Simulation summary

| Crystal | Space group | Case | Functional | Remark | Result | measured |
|---|---|---|---|---|---|---|
| W | Im-3m | (110) surface, 8.9 Å film | GGA-PBEsol | - | density of states within about 0.2 eV of the Fermi level 0.745 states/eV per atom | - |
| ordered W$_{0.5}$Mo$_{0.5}$O$_{3}$ | Pm | 2D sheet, 2 layers | rVV10 | - | mean electron mass 0.56 m_e | - |
| lanthanum yttrium aluminum oxide (LaYAl$_{2}$O$_{6}$) | R32 | neutral La vacancy (VLa), 40-atom cell, from the pure elements | MACE-MPA-0 (machine-learned potential) | - | defect formation energy 11.99 eV | - |
| PdAu intermetallic | R$\bar{3}$m | (11$\bar{2}$0) facet, 8.6 Å film | GGA-PBE | - | density of states within about 0.2 eV of the Fermi level 1.021 states/eV per atom | - |
| 2H-CuInO2 | P63/mmc | (11-20) surface, 8.4 Å film | PET-MAD-S 1.6 (machine-learned potential) | - | surface energy 1.06 J/m2 | - |
| FeCo$_{2}$ intermetallic | - | slab model of the (0001) surface, about 12 Å thick ({111} on the underlying cubic axes) | LDA | - | density of states within about 0.2 eV of the Fermi level 1.613 states/eV per atom; spin polarisation near the Fermi level -22.77 %; largest spin moment on one atom 1.966 μB | - |
| Pb4SnSe4Te | Cm | neutral Sn-on-Se antisite (site 4 of 4), 30-atom cell | GGA-PBEsol | - | mean outward shift of the defect site's first shell of neighbours 0.017 Å; largest shift of a host atom 0.059 Å | - |
| titanium tungsten oxide (TiWO$_{5}$) | Pmn2$_{1}$ | (100) facet, 9.5 Å film | HSE03 | - | electron affinity 5.26 eV | - |
| HfGeSi4N8 | I-4 | neutral Li interstitial, 28-atom cell, from the pure elements | r²SCAN | doubtful: it includes the strain energy of another functional's geometry | defect formation energy 2.46 eV | - |
| Fe$_{3}$PtPd$_{2}$ intermetallic | P4/mmm | (110) facet, 7.7 Å film | GGA-PBE | - | net moment 1.70 μB/atom | - |
| In$_{2}$Al$_{4}$P$_{3}$As$_{3}$ | Cm | Si substituting for P (SiP) (next to 1 Al and 3 In), 11.1% Si | r²SCAN | - | lattice constant a 13.41 Å; lattice constant b 4.025 Å; lattice constant c 11.54 Å; mean distance from the doped site to its 4 nearest neighbours 2.509 Å; change in volume per atom 0.548 % | - |
| zinc tin oxide (ZnSn$_{2}$O$_{5}$) | Cmcm | (001) facet, 15.4 Å film | revTPSS | doubtful: it includes the strain energy of another functional's geometry | surface energy 1.70 J/m2 | - |
| alpha-WP$_{2}$ | - | (100) facet, 14.8 Å film | GGA-PBE | - | density of states within about 0.2 eV of the Fermi level 0.419 states/eV per atom | - |
| Ag | - | slab model of the (001) surface, about 10 Å thick, with Ti for the outermost Ag | GGA-PBEsol | - | calculated band gap 0.00 eV | - |
| SnGe3SSe3 | Pm | Ga substituting for Ge (next to 1 S and 2 Se), 1 in 12 | r2SCANh | - | calculated widest gap near the Fermi level 0.852 eV; calculated gap between filled and empty levels 0.852 eV; net spin moment of the cell 1 μB; largest spin moment on one atom 0.195 μB | - |
| MnFePdNi$_{5}$ intermetallic | P4/mmm | - | GGA-PBE | - | density of states within about 0.4 eV of the Fermi level 0.743 states/eV per atom; spin polarisation near the Fermi level -27.49 %; largest spin moment on one atom 3.422 μB | - |
| tetragonal IrV | - | (110) facet, 7.7 Å film | r²SCAN | - | density of states within about 0.2 eV of the Fermi level 1.263 states/eV per atom | - |
| niobium oxide (NbO) | Pm$\bar{3}$m | neutral H at an interstitial site (H$_{i}$), 24-atom cell, O-rich | LDA | - | defect formation energy -0.67 eV | - |
| BiSbS$_{3}$ | Cm | - | HSE03 | - | calculated widest gap near the Fermi level 1.116 eV; calculated gap between filled and empty levels 1.116 eV | - |
| InGa4P3As2 | Cm | neutral Ga vacancy (site 3 of 4), 30-atom cell, from the pure elements | GGA-PBEsol | doubtful: it includes the strain energy of another functional's geometry | defect formation energy 3.20 eV | - |
| 2H-AuAlO2 | P63/mmc | (11-20) surface, 7.3 Å film | MACE-MPA-0 (machine-learned potential) | - | surface energy 1.15 J/m2 | - |
| Hg4ZnTe5 | I-4m2 | - | Stillinger-Weber (force field) | - | shear modulus (Hill average) 15.21 GPa; Young's modulus (Hill average) 40.95 GPa; elastic constant C11 68.69 GPa; elastic constant C12 29.17 GPa; elastic constant C13 35.94 GPa; elastic constant C33 59.33 GPa | - |
| Cu | - | (001) facet, 3.6 Å film | r2SCAN+D3(BJ) | doubtful: it includes the strain energy of another functional's geometry | surface energy 2.15 J/m2 | Cu (fcc, Fm-3m): mean surface energy 1.75 J/m² |
| lithium silver chloride (LiAgCl$_{2}$) | P4/mmm | (110) facet, 10.7 Å film | RPBE | - | electron affinity 3.32 eV | - |